DFT results

We ran PBE+D3(BJ) on ordered W0.5Mo0.5SeTe (P3m1) and found that its V/N is 21.9 A^3/atom.